## U3Sb4 in I-43d
r²SCAN+rVV10 results
DOS at EF with SOC: 0.70 per eV per atom

## Pd8AuSi2 (palladium gold silicide) in #1
r2SCAN results
DOS at EF with SOC: 0.40 per eV per atom

## intermetallic CaNi2Sn in #51
r2SCAN results
DOS at EF with SOC: 0.78 per eV per atom

## Ba4MgIr3O12 (barium magnesium iridium oxide) in #166
r2SCAN results
DOS at EF with SOC: 0.54 per eV per atom

## AgAuTe (silver gold telluride) in #12
r²SCAN+rVV10 results
DOS at EF with SOC: 0.12 per eV per atom

## intermetallic Ta2VGa2 in #127
r2SCAN results
DOS at EF with SOC: 0.39 per eV per atom

## AuIrTe2 (gold iridium telluride) in #166
r²SCAN+rVV10 results
DOS at EF with SOC: 0.02 per eV per atom

## intermetallic Hf6CoSn2 in #189
r2SCAN results
DOS at EF with SOC: 0.65 per eV per atom

## CoGa2IrO8 in Cmmm
r²SCAN+U results
DOS at EF with SOC: 0.26 per eV per atom

## CaScAu2Ga2 in P-3m1
r2SCAN results
DOS at EF with SOC: 0.38 per eV per atom

## intermetallic HfMnZn11 in #12
r2SCAN results
DOS at EF with SOC: 0.24 per eV per atom
E_coh (SOC): 2.06 eV atom⁻¹

## Al2Ir2NiCoV2 in #115
r2SCAN results
DOS at EF with SOC: 0.52 per eV per atom
E_coh (SOC): 5.44 eV atom⁻¹

## Ba2Au6SiBi in R-3m
r2SCAN results
DOS at EF with SOC: 0.26 per eV per atom

## intermetallic Sc2IrCuIn4 in #38
r2SCAN results
DOS at EF with SOC: 0.39 per eV per atom

## TlPdSe (thallium palladium selenide) in #12
r²SCAN+rVV10 results
DOS at EF with SOC: 0.15 per eV per atom

## intermetallic Mg3HfPd12 in #123
r2SCAN results
DOS at EF with SOC: 0.81 per eV per atom